Computed values

Formula	Symmetry	System	Method	⟨d(Si–P)⟩ (defect Si, 4 neighbors, 64-site cell, 1 k-point) [Å]	net spin magnetic moment [μ_B]
zinc-blende GaP	F-43m	Mg on Ga's site next to Si on Ga's site, charge 0, Cs symmetry	DFT (r2SCAN)	2.278	0